Compound & Symmetry & System & Method & Result \\
\hline
zinc aluminate spinel & Fd-3m, No. 227 & - & DFT (r2SCAN) & r2SCAN electronic dielectric constant 3.22 \\
La3N2 & P-3m1 & - & r2SCAN+rVV10 & E_f -1.29 eV/atom \\
L12 Ag3Au & Pm-3m & - & r2SCAN+rVV10 & E_f -0.06 eV/atom \\
Zn3InGaO6 & R3m & - & DFT (r2SCAN) & E_f -1.79 eV/atom \\
In4Sb2Se9 & P21/m, No. 11 & - & DD-RSH-CAM with spin-orbit coupling & calculated band gap 1.71 eV \\
MnSb2Zr5 & I4/mcm, No. 140 & - & DFT (r2SCAN) & bulk modulus K 112 GPa \\
NbZn & Fd-3m & (311) surface & DFT (r2SCAN) & specific surface energy 1.93 J m⁻² \\
As2Ba & Pc, No. 7 & - & hybrid DFT (HSE06) & calculated E_g (direct) 0.85 eV; calculated band gap with SOC 0.81 eV \\
GeSb3Zr5 (11-22) surface & P63/mcm, No. 193 & - & DFT (r2SCAN) & vacuum work function 3.92 eV \\
Fe2Ga & Pnma & - & DFT (r2SCAN) & cell volume per atom 12.4 Å³ per atom \\
Ni2SnTi & Fm-3m, No. 225 & - & DFT (PBEsol) & bulk modulus K 175 GPa \\
Ga2GeTe & I-42d, No. 122 & - & hybrid DFT (HSE06) & valence-band N_v*K* at the HSE06 level 0.9; hole mass m_h along the lowest-mass direction with the HSE06 hybrid functional 0.31 m_0; largest eigenvalue of the HSE06 hole effective mass tensor 0.36 m_0; smallest HSE06 direct gap between the top two valence bands near the band edge 0.06 eV; assured p-type complexity factor at the HSE06 level 0.9; assured HSE06 hole DOS effective mass 0.30 m_0 \\